First-principles data

DFT (PBEsol) gives KRb₃AuICl₂ (space group Pm) a mean electronic relative permittivity of 2.897 and a long-wavelength refractive index (mean over directions) of 1.702.
r2SCAN meta-GGA predicts that LiAg₃I₄ (space group I-42m) has a mean electronic relative permittivity of 4.141, a long-wavelength refractive index (mean over directions) of 2.035 and a birefringence (extraordinary less ordinary index) of -0.002.
r²SCAN+D3(BJ)-ATM predicts that SrTaF₇ (space group P2₁/m) has a mean electronic relative permittivity of 2.403 and a long-wavelength refractive index (mean over directions) of 1.550.
DFT (PBEsol) predicts that ordered Ba₀.₅Ca₀.₅PtO₃ (space group Amm2) (remark: doubtful) has a mean electronic relative permittivity of 8.119 and a long-wavelength refractive index (mean over directions) of 2.849.